DFT results

interstitial zinc near the interface between amorphous HfO$_{2}$ and the underlying amorphous InGaZn$_{4}$O$_{7}$, 5.9 Å into the amorphous HfO2 from interface 1, bonded to 5 O at charge +2 | hybrid DFT (HSE06) (remark: one site in one model; shallow levels aren't counted; includes a wider rearrangement of the stack) | stable charge across the gap of amorphous InGaZn4O7 2 e